Calculated properties

Calculations on calcium and tungsten co-doped Hf0.5Zr0.5O2, monoclinic P21/c polymorph, 3.12% and 3.12% of cation sites respectively (zero external stress, random alloy modelled by one Hf15Zr15CaWO64 SQS) with r2SCAN+rVV10 yield a mean Bader charge of Ca of 1.57 e, a mean Bader charge of Hf of 2.72 e, a mean Bader charge of Zr of 2.68 e, a mean Bader charge of W of 3.13 e and a mean Bader charge of O of -1.34 e. With r2SCAN+rVV10, we obtain for Ca,W co-doped antipolar orthorhombic Pbca HfO2 with 6.25% Ca and 6.25% W on the cation sites (zero external stress, random alloy modelled by one Hf28Ca2W2O64 SQS) a mean Bader charge of Ca of 1.58 e, a mean Bader charge of Hf of 2.73 e, a mean Bader charge of W of 3.15 e and a mean Bader charge of O of -1.34 e.